DFT results

| crystal | case | functional | remark | result |
|---|---|---|---|---|
| gas-phase dissociative ionization e⁻ + SiCl2(NEt2) → SiCl2 + NEt2⁺ (rearranged) + 2 e⁻ | - | ωB97M-V//ωB97X-D3(BJ) | not checked against measurements | thermochemical threshold at 0 K 7.19 eV |
| β-silicon nitride | P_Si–C_Si complex, q = -1 | DFT-r2SCAN | such values missed their lab check | ΔEB(N 1s) w.r.t. perfect bulk (initial-state approx., 1 atom, 1.4 Å from defect center) -1.69 eV; initial-state N 1s BE shift vs. pristine bulk (one atom at 1.9 Å from the defect center, lower-valued of 2 distinct environments there) -0.18 eV; initial-state chemical shift of the nitrogen 1s binding energy, referenced to the perfect lattice, for the atom with the higher value of 2 distinct kinds lying 1.9 Å from the centre of the defect -0.05 eV; initial-state N 1s BE shift vs. the perfect crystal (avg. of 2 atoms, 2.4 Å from defect center) 0.30 eV; ΔEB(N 1s) w.r.t. perfect bulk (initial-state approx., 1 atom, 2.7 Å from defect center) -0.74 eV; ΔEB(Si 2p) w.r.t. perfect bulk (initial-state approx., 1 atom, 2.9 Å from defect center) -0.87 eV |
| reaction N₂H₄* + I* → NH₂NH* + HI* on the Mo(321) surface | - | harmonic transition-state theory on r2SCAN+rVV10//rev-vdW-DF2 | the same calculation in rev-vdW-DF2 missed its lab check on barriers | base-10 logarithm of the per-site forward rate constant in s⁻¹ at 200 °C and unit coverages -6.3; base-10 logarithm of the per-site forward rate constant in s⁻¹ at 300 °C and unit coverages -2.9; base-10 logarithm of the per-site forward rate constant in s⁻¹ at 400 °C and unit coverages -0.5; log10 of the reverse rate constant in s⁻¹ at 300 °C, per site at unit coverages 9.2 |
| clean Si(001)-2×1, calculated in a cell of four dimers | reaction Ge2H6(g) → GeH3* + GeH3* (dissociative adsorption; the two halves go to facing atoms of two dimer rows) at whichever two nearby dimer atoms give the lowest path (bare Si and bare Si), 1.18 nm² cell | transition-state theory on RPBE//r2SCAN+rVV10 | r2SCAN+rVV10 missed its lab check on barriers; a spin crossing wasn't calculated; a state with two lone dangling bonds may have a lower, spin-polarized form | log₁₀ of the rate of crossing the barrier from the gas, per free site, in s⁻¹, at p = 1 Torr and T = 400 °C -4.7; log₁₀ of the rate of crossing the barrier from the gas, per free site, in s⁻¹, at p = 1 Torr and T = 600 °C -3.2; log₁₀ of the rate of crossing the barrier from the gas, per free site, in s⁻¹, at p = 1 Torr and T = 800 °C -2.2; log₁₀ of the rate of crossing the barrier from the gas, per free site, in s⁻¹, at p = 1 Torr and T = 1000 °C -1.5 |
| low-density a-InGaZnO₄ (ρ = 5.24 g/cm³) | O atom (bonded to 2 In and 1 Ga; 3.65 Å from the defect) at an O vacancy (charge 0; the missing O was bonded to 1 In and 3 Zn; nearest metals Zn at 1.8 Å, In at 1.9 Å, Zn at 2.3 Å and Zn at 2.7 Å) | HSE06 on r2SCAN geometries | such values missed their lab check; a learned potential made the glass | C_Q (e²qQ/h) of ¹⁷O 5.49 MHz |
| gas-phase dissociative electron attachment e⁻ + Zn(OH)(iPr-amd) → Zn(iPr-amd) + OH⁻ | iPr-amd: N,N'-diisopropylacetamidinato | ωB97M-V//ωB97X-D3(BJ) | not checked against measurements | thermochemical threshold at 0 K 2.58 eV |
| LaF₃(0001) surface | reaction LaCl* + F* + HCl(g) → LaCl2* + HF(g) at a top La atom (originally bonded to 9 F), cell area 1.33 nm² | r2SCAN+rVV10 | not checked against measurements | reaction energy of the ligand's uptake -0.13 eV |
| monoclinic ZrO₂, space group P21/c, doped with barium (6.25% of cation sites) and containing 3.12% compensating oxygen vacancies | in-plane lattice fixed to the polar phase's (111) plane at +2% biaxial strain, most stable orientation of this phase, one Zr₃₀Ba₂O₆₂ special quasirandom structure | r2SCAN+rVV10 | - | mean net Bader charge of Ba 1.54 e; mean net Bader charge of Zr 2.67 e; mean net Bader charge of O -1.34 e |